Calculated properties

Compound  Space group  System  Method  Result
monoclinic Cu2 Pt1 Ti1  #6  -  DFT (r2SCAN)  volume 13 Å^3/atom
NbVMn4  F-43m  (110) surface  DFT (r2SCAN)  surface energy 2.1 J/m^2
trigonal Ca2 O3 V1  #164  -  r2SCAN+U  magnetic moment 0.0 μB/atom
monoclinic In1 Sb2 Sc1  #7  -  r2SCAN+rVV10  volume 30 Å^3/atom
trigonal Mn3 Ti1 V1 Zr1  #164  -  DFT (r2SCAN)  magnetic moment 0.6 μB/atom
tetragonal Ba2 Ge2 Ni1 P5  #129  -  DFT (r2SCAN)  magnetic moment 0.0 μB/atom
tetragonal Al4 Pd1 Pt6 Y1  #139  -  DFT (r2SCAN)  bulk modulus B 182 GPa
trigonal Ag1 Bi2 Te4  #164  -  r2SCAN+rVV10  volume 33 Å^3/atom